r²SCAN gives substitutional N on an O site near the amorphous SiO$_{2}$/amorphous InGaZnO$_{4}$ interface (distance to interface 1 = 1.3 Å, in a-InGaZnO$_{4}$, nearest neighbors 1 × Ga, 2 × In) (remark: one site in one model; includes a wider rearrangement of the stack; a lower state of another sort isn't counted; not converged with the cell's size; an unsure charge correction; the same calculation in HSE06 missed its lab check) a U_eff (q = +4) of 0.67 eV.

TASK gives a C vacancy near the SiO$_{2}$/4H-SiC(1$\bar{1}$00) interface (at a depth of 3.7 Å in the 4H-SiC from interface 1, site bound to 4 Si) (remark: one site in one model; the same calculation in HSE06 missed its lab check) a U_eff (q = +1) of 0.30 eV, a U_eff (q = 0) of 1.21 eV and a U_eff (q = -1) of -0.03 eV.

TASK predicts that arsenic on the silicon site near the SiO$_{2}$/Si$_{3}$N$_{4}$ interface (distance to interface 2 = 1.1 Å, in a-SiO$_{2}$, nearest neighbors 1 × N, 3 × O) (remark: one site in one model; the same calculation in HSE06 missed its lab check) has a U_eff (q = 0) of 0.32 eV.

TASK gives an oxygen vacancy (V_O) in the vicinity of the β-Ga$_{2}$O$_{3}$($\bar{2}$01)/amorphous SiO$_{2}$ interface (z = 4.2 Å into a-SiO$_{2}$ (z = 0 at interface 2), bonding neighbors: 2 Si) (remark: one site in one model; the same calculation in HSE06 missed its lab check) a U_eff (q = +1) of 0.32 eV.

HSE predicts that oxygen interstitial (O_i) in a-In-Ga-Zn-O with In:Ga:Zn = 4:2:3 (at a site where it rests at charge 0 as a peroxide ion, with O bonded to In at 2.14 Å, In at 2.25 Å, In at 2.34 Å, and O bonded to In at 2.15 Å) (remark: a learned potential made the glass; not checked against measurements, and a related check on crystals missed; a single hole may be bound too weakly; one site in one model; includes a lasting rearrangement of the glass) has a correlation energy U of -0.80 eV.

HSE gives an interstitial C atom close to the interface between Al$_{2}$O$_{3}$ and 4H-SiC(0001) (interface 1, 4H-SiC (0001) (Si face)/amorphous Al$_{2}$O$_{3}$, d = 1.1 Å into the Al$_{2}$O$_{3}$, in the +2 charge state bonded to 1 Al + 2 O, in the -2 charge state to 3 Al + 1 O) (remark: one site in one model; includes a wider rearrangement of the stack; this method missed its lab check) a U_eff (q = +1) of 0.23 eV.

TASK gives interstitial O near the SiO$_{2}$/Si$_{0.5}$Ge$_{0.5}$(001) interface, with the Si$_{0.5}$Ge$_{0.5}$ strained to Si (depth of 2.4 Å in amorphous SiO$_{2}$ from interface 1, 2 Si neighbor(s) in charge state 0, 2 Si neighbor(s) in charge state -2) (remark: one site in one model; includes a wider rearrangement of the stack; the defect moves or rebonds away from this site; not converged with the cell's size; its depth differs with its charge; the same calculation in HSE06 missed its lab check) a U_eff (q = -1) of -1.07 eV.

HISS predicts that N on O's site near the interface of amorphous HfO2 on amorphous In3GaZn2O8 (2.6 Å into the amorphous In3GaZn2O8 from interface 1, at a site bonded to 3 In + 1 Zn) (remark: one site in one model; includes a wider rearrangement of the stack; not converged with the cell's size; its depth differs with its charge; the same calculation in HSE06 missed its lab check) has a U_eff (q = +4) of 0.46 eV, a U_eff (q = +3) of -0.01 eV and a U_eff (q = +2) of -0.65 eV.

TASK predicts that Ga_Si near the SiO$_{2}$/Al$_{0.25}$Ga$_{0.75}$N polar-face interfaces (interface 2 between Al$_{0.25}$Ga$_{0.75}$N (N face, (000$\bar{1}$)) and amorphous SiO$_{2}$, 5.8 Å into the SiO$_{2}$, 4 O nearest neighbours) (remark: one site in one model; includes a wider rearrangement of the stack; involves a charge at which the stack's own anions bond to each other; the same calculation in HSE06 missed its lab check) has a U_eff (q = 0) of 0.16 eV.

TASK gives an O vacancy near the o-HfO$_{2}$(100)/a-SiO$_{2}$ interface (distance to interface 1 = 0.6 Å, in a-SiO$_{2}$, nearest neighbors 1 × Hf, 1 × Si) (remark: one site in one model; the carrier is trapped on other atoms nearby; not converged with the cell's size; the same calculation in HSE06 missed its lab check) a U_eff (q = -1) of 0.10 eV.

TASK gives a P vacancy near the interface of HfO2 on In-terminated InP(001) (2.0 Å into the InP from interface 2, the lower cation-terminated (001) face of InP against HfO2, at a site bonded to 4 In) (remark: one site in one model; includes a wider rearrangement of the stack; the same calculation in HSE06 missed its lab check) a U_eff (q = +1) of 1.03 eV, a U_eff (q = 0) of 0.18 eV and a U_eff (q = -1) of 0.56 eV.

HISS gives H_i in the interfacial region of Al$_{2}$O$_{3}$ on Si(001) (0.1 Å into the Si from interface 1, the upper (001) face of Si against Al2O3, bonded to 1 O at charge +1, bonded to 1 Si at charge -1) (remark: one site in one model; the same calculation in HSE06 missed its lab check) a U_eff (q = 0) of 0.30 eV.